Compound, Symmetry, Method, Calculated electronic band gap [eV]
Fe2(SO4)3, P21/c, HSE06, 3.68